First-principles data

Formula	Space group	Theory	Reflectance at a wavelength of 450 nm [%]	Reflectance at a wavelength of 550 nm [%]	Reflectance at a wavelength of 633 nm [%]	Reflectance at a wavelength of 650 nm [%]
Au$_{3}$Ge$_{2}$Sb$_{2}$	P$\bar{1}$	DFT-r2SCAN	82	81	83	84
LaYPd$_{2}$	P2$_{1}$/m	DFT-r2SCAN	42	50	51	51
Ca6Pd5Au	Immm	DFT-r2SCAN	52	67	75	76
SrAgZn$_{2}$Ge	Imm2	DFT-r2SCAN	53	52	52	51
FeB-type YPt	-	DFT-r2SCAN	48	42	42	43
ZrRu$_{3}$Al$_{2}$	P4/mmm	DFT-r2SCAN	48	41	40	39
YZrP$_{2}$	R$\bar{3}$m	DFT-r2SCAN	39	33	31	30
Y$_{4}$CuGa$_{3}$	P4/mmm	DFT-r2SCAN	54	55	58	58
ScMgIn	P6$_{3}$/mmc	DFT-r2SCAN	44	41	48	51
NbWIr2	Pmmm	DFT-r2SCAN	58	58	54	53
MnCoGa$_{2}$	I4/mmm	DFT-r2SCAN	52	55	54	55
W$_{2}$OsB$_{2}$	Pnnm	DFT-r2SCAN	55	58	60	60
theta-Ni$_{2}$Si	P6$_{3}$/mmc	DFT-r2SCAN	40	47	52	53
ScAu$_{8}$Ga$_{2}$	C2/m	DFT-r2SCAN	65	66	66	66
BaRh$_{3}$Si$_{6}$	Cmcm	DFT-r2SCAN	46	47	48	48
Rh4NdB4	P4_2/nmc, tetragonal	DFT-r2SCAN	53	51	52	53
Sr3Pd6In2	Im-3m	DFT-r2SCAN	43	49	58	58
Mn$_{3}$Co$_{8}$Si$_{5}$	Pm$\bar{3}$m	DFT-r2SCAN	45	39	42	41
Sc2NiCu3	R-3m	DFT-r2SCAN	53	56	57	58
La8P3Te4S	R-3m	r2SCAN+rVV10	25	23	14	13
V$_{2}$IrC	R3m	DFT-r2SCAN	65	65	67	67
SrZnAs$_{2}$	I4/mmm	DFT-r2SCAN	29	21	29	35
Sr$_{2}$Ru$_{7}$B$_{8}$	P4$_{2}$/m	DFT-r2SCAN	45	47	48	48
Sr$_{2}$Cu$_{3}$InSn$_{4}$	P$\bar{4}$m2	DFT-r2SCAN	52	53	48	48
In2Ga6Sn	P-3m1	DFT-r2SCAN	86	86	87	86
CaMg$_{4}$Si$_{2}$	P4$_{2}$/mnm	DFT-r2SCAN	56	59	56	55
Hf$_{6}$CoP$_{2}$	P$\bar{6}$2m	DFT-r2SCAN	49	50	58	58
CeNi$_{5}$	P6/mmm	DFT-r2SCAN	60	63	64	64
Mg$_{4}$Rh$_{2}$Cu	R$\bar{3}$m	DFT-r2SCAN	58	63	66	66
PdSbSe3	P21/m	r2SCAN+rVV10	49	54	53	52
Ca3Ni2Si7	Cmmm	DFT-r2SCAN	53	49	56	57
C	P6/mmm	r2SCAN+rVV10	22	23	23	24